First-principles data

When arsenic-site tellurium (site 1 of 2) in Ga4As3Bi [No. 5] (site fraction 1/18) is calculated with HSE, the calculated gap between filled and empty levels is 0.000 eV.
We ran vdW-DF2 on Cd substituting for In in HgInAsSe [R3m] (1 in 7) and found that its calculated gap between filled and empty levels is 0.000 eV.
When Sr2ScRuO6 [C2/m] is calculated with GGA-PBEsol (remark: not the ground state; doubtful: the moment doesn't fit the electron count, so bands are partly filled on this k-mesh), the calculated gap between filled and empty levels is 0.000 eV.
We ran vdW-DF-C09 on iridium-site osmium (site 2 of 2) in Mg3IrO6 [No. 148] (site fraction 1/4) (remark: not the ground state; doubtful: the moment doesn't fit the electron count, so bands are partly filled on this k-mesh) and found that its calculated gap between filled and empty levels is 0.000 eV.